Calculated properties

Within DFT-r2SCAN, baddeleyite-type NbON (P21/c, No. 14) is found to have a shear modulus G of 124 GPa and an E-modulus of 321 GPa.
cation-initiated Ga2AsSb on GaInAs2 under +2.5% strain was studied in HSE06 with PBE spin-orbit shift and PBE potential alignment (remark: positive if it keeps its carrier in the second material), where its VBO equals -0.284 eV and its CBM offset equals 0.217 eV.
CaMgSi (P63/mmc, No. 194) was studied in DFT-PBEsol, where its ΔHf equals -0.39 eV/atom.
Within QSGW, RbAlO2 (Fd-3m, No. 227) is found to have an Eg^dir (QSGW) of 8.31 eV.
Within DFT-r2SCAN, an Er5Pt4(10-17) slab (R-3m, No. 166) is found to have an electron work function of 3.17 eV.
Within DFT-r2SCAN, SmFe2B2 (Fddd, No. 70) is found to have a mean atomic volume of 12.8 Å³/atom.
CsPd3Hg5 (P6/mmm) was studied in DFT-r2SCAN, where its mass density equals 11.23 g/cm^3, its decomposition energy (negative if stable) equals -28 meV per atom, its cohesive energy equals 1.97 eV/atom and its N(EF) equals 0.23 per eV per atom.
Within r2SCAN+rVV10, the (110) surface of rock-salt VH (Fm-3m) is found to have a surface energy σ of 2.42 J/m2.
Within DFT-r2SCAN, Sr2MgGe2 (Cmcm) is found to have a ΔHf of -0.66 eV/atom.
The (101) surface of LaRuCuSn2 (P4/nmm) was studied in RPBE (remark: on (101), nearest to Cu and Ru), where its DFT-RPBE energy of side-by-side H2 dissociation products equals -0.92 eV.
CdClF (P4/nmm) was studied in r2SCAN+D4, where its mean atomic volume equals 16.7 Å³/atom.
Within PBE-D4, TON-framework SiGeO4 containing 10 –CF2– bridges is found to have a bulk modulus of 30.3 GPa, a low-frequency dielectric constant of 4.40 and an Eb(H2O) of 22.9 kJ/mol.